First-principles data

crystal & system & method & remark & result \\
\hline
AlCpI adsorbed on Al-terminated Ni2Al3(10-11) & - & rev-vdW-DF2 & - & shortest bond from adsorbate Al to surface Al 2.63 Å; shortest bond from adsorbate C to surface Al 2.05 Å; shortest bond from adsorbate I to surface Al 2.81 Å; longest C-C bond length within the adsorbate 1.55 Å; Al-C bond length within the adsorbate 1.99 Å; Al-I bond length within the adsorbate 2.80 Å \\
ferroelectric strontium bismuth tantalate & ruthenium incorporated on the bismuth sublattice & r2SCAN with HSE06 band edges & - & zero phonon line (hole capture at charge +1) 1.96 eV; relaxation energy (hole capture at charge +1) 0.76 eV; mean phonon energy (hole capture at charge +1) 60 meV; lower bound on the Huang Rhys factor (hole capture at charge +1) 12.8; classical barrier to nonradiative capture (hole capture at charge +1) 0.47 eV; emission width at 300 K (hole capture at charge +1) 0.56 eV \\
a-GaZnO (Ga:Zn = 1:5) & H atom (neighbours Zn at 1.59 Å (which has 3 O), Zn at 1.88 Å (4 O); nearest O at 2.56 and 2.62 Å) at an O vacancy holding one H (charge 0; as H on metal; the missing O was bonded to 4 Zn; nearest metals Zn at 1.9 Å, Zn at 1.9 Å, Zn at 2.2 Å, Zn at 2.7 Å and Zn at 2.9 Å) & HSE06 on r2SCAN geometries & not checked against measurements; a learned potential made the glass; it may ionize in a larger cell; this form is never the stable one in HSE06 & isotropic ¹H hyperfine coupling 50.3 MHz; principal ¹H hyperfine value (smallest in size) 46.1 MHz; principal ¹H hyperfine value (middle in size) 46.4 MHz; principal ¹H hyperfine value (largest in size) 58.4 MHz \\
α-cristobalite SiO2(101) at a hydroxyl coverage of 4.9 nm⁻² (one OH per silanol Si) & reaction O-AlCl2* + H2O2 → O-AlCl(OOH)* + HCl (co-reactant's ligand exchange; following O-H* + AlCl3 → O-AlCl2* + HCl; the grafted Al is bonded to one O and one OH of the surface), computational cell spanning 1.63 nm^2 & HSE06-D3(BJ)//r2SCAN+rVV10 & - & lowest unoccupied level of the slab (after the step, with any gaseous product gone, relative to vacuum) -1.41 eV \\
a Ga vacancy near the interface of SiO2 on the polar faces of GaN & 5.9 Å into the GaN from interface 1, the Ga face, (0001), of GaN against SiO2, at a site bonded to 4 N & HSE06 & one site in one model; the defect moves or rebonds away from this site; this method missed its lab check & transition level above valence band of GaN (+2/0) 0.87 eV; transition level below conduction band of GaN (+2/0) 2.34 eV; transition level above valence band of amorphous SiO2 (+2/0) 1.88 eV; transition level below conduction band of amorphous SiO2 (+2/0) 5.59 eV \\
gas-phase exchange SiH(N(CH3)2)3 + AlCl3 = SiCl(N(CH3)2)3 + AlHCl2 & - & transition-state theory with Eckart tunneling on PW6B95-D3(BJ)//ωB97X-D3(BJ) & not checked against measurements; the pair may be trapped as a complex & log10 of the rate constant in cm³ molecule⁻¹ s⁻¹ (100 °C, high-pressure limit) -17.4; log10 of the rate constant in cm³ molecule⁻¹ s⁻¹ (200 °C, high-pressure limit) -17.1; log10 of the rate constant in cm³ molecule⁻¹ s⁻¹ (300 °C, high-pressure limit) -16.8; log10 of the rate constant in cm³ molecule⁻¹ s⁻¹ (400 °C, high-pressure limit) -16.6 \\
a-InGaZnO (In:Ga:Zn = 1:4:1) & O atom (bonded to 2 Ga and 1 Zn at 1.83 to 1.96 Å), quenched structure 4, no defects & HSE06 on r2SCAN geometries & such values missed their lab check; a learned potential made the glass & quadrupole coupling C_Q of ¹⁷O 4.41 MHz \\
a-InZnO (In:Zn = 2:1) & O atom (bonded to 3 In; 3.53 Å from the defect) at interstitial H (charge -1; as a hydroxyl; nearest metals In at 2.4 Å, In at 2.7 Å, In at 2.7 Å, In at 3.3 Å and In at 3.4 Å) & r2SCAN & not checked against measurements; a learned potential made the glass; it may ionize in a larger cell; metals trap two of the electrons, and in HSE06 such forms are almost never as stable as charge +1; without the cell's charged background, about 0.2 eV higher per unit of positive charge; with the core hole its sign may differ & initial-state O 1s binding-energy shift (relative to its element's mean in the defect-free film) -0.26 eV; initial-state O 1s binding-energy shift (relative to the same atom without the defect) -0.02 eV \\